PdCoSi$_{2}$ (P2$_{1}$) by MACE-MPA-0 (machine-learned potential) -> Hill shear modulus 55.41 GPa, isotropic Young's modulus in the Voigt–Reuss–Hill (VRH) scheme 152.0 GPa, ν$_{VRH}$ 0.371, longitudinal sound velocity v$_{l}$ (polycrystalline) 6.029 km s⁻¹, aggregate shear-wave velocity V$_{S}$ 2.728 km s⁻¹, elastic-constant Debye temperature T$_{D}$ 396.2 K
Al$_{2}$ZnGeO$_{6}$ (R3) by DFT (PBEsol) -> Hill shear modulus 110.8 GPa, isotropic Young's modulus in the Voigt–Reuss–Hill (VRH) scheme 284.4 GPa, stiffness matrix element C11 409.1 GPa, stiffness matrix element C12 165.2 GPa, stiffness matrix element C13 113.4 GPa
SnSr$_{3}$Se (Pm$\bar{3}$m) by PET-MAD-S 1.6 (machine-learned potential) -> Hill shear modulus 20.60 GPa, isotropic Young's modulus in the Voigt–Reuss–Hill (VRH) scheme 52.11 GPa, stiffness matrix element C11 92.38 GPa, stiffness matrix element C12 9.17 GPa, stiffness matrix element C44 12.33 GPa, ν$_{VRH}$ 0.265
PtPdRb$_{2}$O$_{4}$ (C2), ordered, space group C2 by SevenNet-0 (machine-learned potential) -> Hill shear modulus 11.36 GPa, isotropic Young's modulus in the Voigt–Reuss–Hill (VRH) scheme 30.22 GPa, highest phonon frequency at q = 0 for the cell used in the calculation 542.3 cm^-1, relative energy E$_{rel}$ (reference: Amm2 ordering) 9.690 meV atom⁻¹, ν$_{VRH}$ 0.330, longitudinal sound velocity v$_{l}$ (polycrystalline) 3.013 km s⁻¹
Sr2ZrO2Se2 (I4/mmm) by SevenNet-0 (machine-learned potential) -> Hill shear modulus 32.66 GPa, isotropic Young's modulus in the Voigt–Reuss–Hill (VRH) scheme 84.13 GPa, stiffness matrix element C11 163.7 GPa, stiffness matrix element C12 71.03 GPa, stiffness matrix element C13 23.90 GPa, stiffness matrix element C33 83.48 GPa
Al4NP2As (Pm) by DFT (r2SCAN) -> Hill shear modulus 56.08 GPa, isotropic Young's modulus in the Voigt–Reuss–Hill (VRH) scheme 141.8 GPa, ν$_{VRH}$ 0.265, empirically estimated Vickers hardness 8.467 GPa, longitudinal sound velocity v$_{l}$ (polycrystalline) 7.650 km s⁻¹
potassium hexaboride (Pm$\bar{3}$m) by PET-OMAD-S (machine-learned potential) -> Hill shear modulus 99.54 GPa, isotropic Young's modulus in the Voigt–Reuss–Hill (VRH) scheme 233.1 GPa, stiffness matrix element C11 277.6 GPa, stiffness matrix element C12 38.21 GPa, stiffness matrix element C44 87.99 GPa, ν$_{VRH}$ 0.171
Cu$_{3}$AgCo$_{3}$ (Imm2) by EAM (force field) -> Hill shear modulus 44.37 GPa, isotropic Young's modulus in the Voigt–Reuss–Hill (VRH) scheme 119.5 GPa, ν$_{VRH}$ 0.346, longitudinal sound velocity v$_{l}$ (polycrystalline) 4.576 km s⁻¹, aggregate shear-wave velocity V$_{S}$ 2.219 km s⁻¹, elastic-constant Debye temperature T$_{D}$ 319.8 K
Ni$_{2}$RhCo$_{3}$ (P3m1) by MACE-MPA-0 (machine-learned potential) -> Hill shear modulus 106.6 GPa, isotropic Young's modulus in the Voigt–Reuss–Hill (VRH) scheme 272.7 GPa, stiffness matrix element C11 379.9 GPa, stiffness matrix element C12 143.3 GPa, stiffness matrix element C13 108.7 GPa, stiffness matrix element C33 370.5 GPa
Mg$_{4}$Hg$_{3}$S$_{3}$Te$_{4}$ (R3m) by PET-OMat-S (machine-learned potential) -> Hill shear modulus 13.37 GPa, isotropic Young's modulus in the Voigt–Reuss–Hill (VRH) scheme 35.99 GPa, stiffness matrix element C11 58.66 GPa, stiffness matrix element C12 28.14 GPa, stiffness matrix element C13 26.63 GPa, stiffness matrix element C33 70.41 GPa
CoPdSi4 (P4/mmm) by PET-OMat-S (machine-learned potential) -> Hill shear modulus 42.99 GPa, isotropic Young's modulus in the Voigt–Reuss–Hill (VRH) scheme 116.4 GPa, stiffness matrix element C11 206.0 GPa, stiffness matrix element C12 81.60 GPa, stiffness matrix element C13 111.4 GPa, stiffness matrix element C33 171.4 GPa
Ni$_{2}$ZrBaSb$_{2}$ (R3m) by SevenNet-0 (machine-learned potential) -> Hill shear modulus 21.92 GPa, isotropic Young's modulus in the Voigt–Reuss–Hill (VRH) scheme 58.37 GPa, stiffness matrix element C11 97.89 GPa, stiffness matrix element C12 47.99 GPa, stiffness matrix element C13 39.81 GPa, stiffness matrix element C33 75.24 GPa
Ni$_{5}$Mn$_{2}$Fe$_{3}$ (P3m1) by MACE-MPA-0 (machine-learned potential) -> Hill shear modulus 77.39 GPa, isotropic Young's modulus in the Voigt–Reuss–Hill (VRH) scheme 202.1 GPa, stiffness matrix element C11 283.2 GPa, stiffness matrix element C12 133.7 GPa, stiffness matrix element C13 95.41 GPa, stiffness matrix element C33 346.9 GPa
CuTaTi$_{2}$ (I4/mmm) by PET-OMat-S (machine-learned potential) -> Hill shear modulus 58.94 GPa, isotropic Young's modulus in the Voigt–Reuss–Hill (VRH) scheme 154.4 GPa, stiffness matrix element C11 185.3 GPa, stiffness matrix element C12 104.3 GPa, stiffness matrix element C13 114.6 GPa, stiffness matrix element C33 182.8 GPa
SnAl$_{2}$ZnN$_{4}$ (Cm) by PET-OMat-S (machine-learned potential) -> Hill shear modulus 87.42 GPa, isotropic Young's modulus in the Voigt–Reuss–Hill (VRH) scheme 221.7 GPa, highest phonon frequency at q = 0 for the cell used in the calculation 684.9 cm^-1, energy difference ΔE with respect to the Pm arrangement having 46% dissimilar-atom pairs -23.18 meV atom⁻¹, ν$_{VRH}$ 0.268, longitudinal sound velocity v$_{l}$ (polycrystalline) 7.417 km s⁻¹
CuPt-ordered InP$_{0.5}$As$_{0.5}$ (R3m) by PET-MAD-S 1.6 (machine-learned potential) -> Hill shear modulus 26.45 GPa, isotropic Young's modulus in the Voigt–Reuss–Hill (VRH) scheme 69.23 GPa, energy relative to the P3m1 phase -8.40 meV atom⁻¹, ν$_{VRH}$ 0.309, empirically estimated Vickers hardness 3.994 GPa, longitudinal sound velocity v$_{l}$ (polycrystalline) 4.307 km s⁻¹
RhLaMg$_{2}$ (Cmcm) by PET-MAD-S 1.6 (machine-learned potential) -> Hill shear modulus 25.44 GPa, isotropic Young's modulus in the Voigt–Reuss–Hill (VRH) scheme 65.05 GPa, ν$_{VRH}$ 0.279, longitudinal sound velocity v$_{l}$ (polycrystalline) 3.954 km s⁻¹, aggregate shear-wave velocity V$_{S}$ 2.191 km s⁻¹, elastic-constant Debye temperature T$_{D}$ 256.4 K
TlInF$_{6}$ (R$\bar{3}$) by SevenNet-0 (machine-learned potential) -> Hill shear modulus 15.49 GPa, isotropic Young's modulus in the Voigt–Reuss–Hill (VRH) scheme 36.56 GPa, stiffness matrix element C11 33.61 GPa, stiffness matrix element C12 0.23 GPa, stiffness matrix element C13 18.86 GPa, stiffness matrix element C33 48.42 GPa
Ni3AuAl2 (P6/mmm) by PET-OMat-S (machine-learned potential) -> Hill shear modulus 52.99 GPa, isotropic Young's modulus in the Voigt–Reuss–Hill (VRH) scheme 139.6 GPa, stiffness matrix element C11 216.3 GPa, stiffness matrix element C12 124.9 GPa, stiffness matrix element C13 65.00 GPa, stiffness matrix element C33 209.9 GPa
PtNi2In (I-4m2) by MACE-MPA-0 (machine-learned potential) -> Hill shear modulus 48.78 GPa, isotropic Young's modulus in the Voigt–Reuss–Hill (VRH) scheme 133.2 GPa, stiffness matrix element C11 195.0 GPa, stiffness matrix element C12 142.7 GPa, stiffness matrix element C13 147.0 GPa, stiffness matrix element C33 220.0 GPa
Pb$_{3}$SSe$_{2}$ (C2/m), ordered, space group C2/m by PET-OMAD-S (machine-learned potential) -> Hill shear modulus 23.24 GPa, isotropic Young's modulus in the Voigt–Reuss–Hill (VRH) scheme 60.19 GPa, highest phonon frequency at q = 0 for the cell used in the calculation 170.2 cm^-1, relative energy E$_{rel}$ (reference: C2/c ordering) -1.055 meV atom⁻¹, ν$_{VRH}$ 0.295, longitudinal sound velocity v$_{l}$ (polycrystalline) 3.129 km s⁻¹
Co3Ni3Cu (Cm) by MACE-MPA-0 (machine-learned potential) -> Hill shear modulus 96.99 GPa, isotropic Young's modulus in the Voigt–Reuss–Hill (VRH) scheme 250.2 GPa, ν$_{VRH}$ 0.290, longitudinal sound velocity v$_{l}$ (polycrystalline) 6.066 km s⁻¹, aggregate shear-wave velocity V$_{S}$ 3.301 km s⁻¹, elastic-constant Debye temperature T$_{D}$ 491.5 K
Pd$_{5}$Pt$_{2}$Co (I4/mmm) by MACE-MPA-0 (machine-learned potential) -> Hill shear modulus 65.96 GPa, isotropic Young's modulus in the Voigt–Reuss–Hill (VRH) scheme 177.0 GPa, stiffness matrix element C11 238.1 GPa, stiffness matrix element C12 166.3 GPa, stiffness matrix element C13 157.5 GPa, stiffness matrix element C33 234.5 GPa
La$_{4}$AsSe$_{3}$ (R$\bar{3}$m) by PET-OMat-S (machine-learned potential) -> Hill shear modulus 30.03 GPa, isotropic Young's modulus in the Voigt–Reuss–Hill (VRH) scheme 78.27 GPa, stiffness matrix element C11 106.2 GPa, stiffness matrix element C12 38.78 GPa, stiffness matrix element C13 55.18 GPa, stiffness matrix element C33 86.01 GPa